Q: What does DFT-r2SCAN give for tetragonal Ti5CuGa4 in P4/mmm?
A: The nearest-neighbour Ti–Cu distance is 2.69 Å, the closest Ga–Ga contact distance is 2.79 Å, the nearest-neighbour Ti–Ga distance is 2.79 Å and the closest Ti–Ti contact distance is 2.79 Å.

Q: What does DFT-r2SCAN give for PbYbF7 in P21?
A: The opposite-spin valence band edge below the VBM is 0.99 eV and the spin splitting between the conduction band edges is 1.21 eV.

Task: estimate the r2SCAN+rVV10 result for rhombohedral LaIn4SnS8 in R3m.
Answer: ΔH_f -0.92 eV per atom

Q: What does DFT-r2SCAN give for cubic Mg3AgAu in Pm-3m?
A: The interband contribution to ε_2 at 0.5 eV is 87, the interband contribution to ε_2 at 0.75 eV is 49, the interband contribution to ε_2 at 1 eV is 35, the interband contribution to ε_2 at 1.25 eV is 27, the interband contribution to ε_2 at 1.5 eV is 28 and the interband contribution to ε_2 at 2 eV is 8.9.

Task: estimate the DFT-HSE06 result for K3SrCe2S6 in C2/m.
Answer: largest sphere-integrated Ce moment magnitude 0.63 μB

Task: estimate the DFT-r2SCAN result for hexagonal Ca2Mg6Ge3 in P-62m.
Answer: elastic stiffness C11 85.5 GPa, elastic stiffness C12 33.0 GPa, elastic stiffness C13 16.9 GPa, elastic stiffness C33 100 GPa and elastic stiffness C44 18.3 GPa

Task: estimate the DFT-r2SCAN result for Hf2CuBi in P21/m.
Answer: DOS at E_F with SOC 0.61 per eV per atom

Q: What does DFT-r2SCAN give for triclinic BaAgCr2O8 in P-1?
A: The 4d-projected electron count per Ag site in the occupied bands is 9.3, the mean energy of the filled silver 4d states measured from the valence band edge is -2.84 eV, the 5p-projected electron count per Ba site in the occupied bands is 5.9, the mean energy of the filled barium 5p states measured from the valence band edge is -10.97 eV, the 3d-projected electron count per Cr site in the occupied bands is 3.9 and the mean energy of the filled chromium 3d states measured from the valence band edge is -4.27 eV.